compound; space group; theory; shear modulus of elasticity [GPa]; E [GPa]
TiNb3Al2C2; P3m1; r2SCAN meta-GGA; 122; 297